Calculated properties

B$_2$BiCaO$_7$Sb [R3, #146]
functional: RS-DDH
calculated E$_{gap}$: 4.23 eV

AlPt$_7$ [Fm$\bar{3}$m, #225], at 4 GPa
functional: GFN1-xTB (tight binding)
average volume per atom: 16.0 A^3/atom

Ba$_7$Bi$_2$FeO$_2$ [I4/mmm, #139]
functional: r²SCAN
mass density: 5.735 g cm⁻³
mean NN distance: 2.998 angstrom
a-axis lattice constant: 5.374 angstrom
⟨d⟩ from the Fe site to its 12 NNs: 3.840 angstrom

MnIr3O8 [R-3m], +1% uniaxial strain along [11-20]
functional: LDA
near-Fermi-level density of states (DOS, window half-width ≈ 0.4 eV): 0.690 states/eV per atom
spin polarisation of the electronic states near the Fermi level: 0.10 %
maximum local spin moment: 2.823 μ_B

Fe$_5$Ir [Cmmm, #65]
functional: r²SCAN
net magnetic moment μ: 2.43 μB per atom

Cu$_4$MoRh [F$\bar{4}$3m, #216]
functional: HSE06
near-Fermi-level density of states (DOS, window half-width ≈ 0.2 eV): 0.529 states/eV per atom

PrRhSi [P4/nmm], on the lattice of PrCoSi
functional: HSE06
net magnetic moment μ: 0.75 μB per atom

ordered Hg$_{0.25}$Cd$_{0.75}$S$_{0.75}$Te$_{0.25}$ [R3m, #160]
functional: PBEsol
bulk modulus K: 54 GPa